{"formula": "orthorhombic Y₄N₂Te₃", "sg": "No. 58", "xc": "r2SCAN", "volume per atom [Å³ per atom]": 26.0}
{"formula": "CaYNiGa3", "sg": "I-4m2", "xc": "r2SCAN", "volume per atom [Å³ per atom]": 20.4}
{"formula": "Mg3W4Se4S4Cl6", "sg": "P1", "xc": "r2SCAN+rVV10", "volume per atom [Å³ per atom]": 21.6}
{"formula": "K2GdBr5", "sg": "Pnma", "xc": "r2SCAN", "volume per atom [Å³ per atom]": 31.8}
{"formula": "monoclinic Cs₄In₃AlTe₈", "sg": "No. 9", "xc": "r2SCAN+rVV10", "volume per atom [Å³ per atom]": 42.0}
{"formula": "Cs8Zr3Ti12TaAsO35", "sg": "P1", "xc": "r2SCAN", "volume per atom [Å³ per atom]": 18.0}
{"formula": "trigonal PtAu₂", "sg": "No. 164", "xc": "r2SCAN", "volume per atom [Å³ per atom]": 16.7}
{"formula": "orthorhombic GaCrMo₂O₈", "sg": "No. 71", "xc": "r2SCAN+U", "volume per atom [Å³ per atom]": 10.6}
{"formula": "trigonal Ba₄ZnNi₂O₉", "sg": "No. 150", "xc": "r2SCAN+U", "volume per atom [Å³ per atom]": 14.3}
{"formula": "orthorhombic FeHf₂N₄", "sg": "No. 63", "xc": "r2SCAN", "volume per atom [Å³ per atom]": 11.3}
{"formula": "rhombohedral HgAl₄", "sg": "No. 166", "xc": "r2SCAN", "volume per atom [Å³ per atom]": 17.8}
{"formula": "orthorhombic CsRuIr₃As₄", "sg": "No. 28", "xc": "r2SCAN", "volume per atom [Å³ per atom]": 27.4}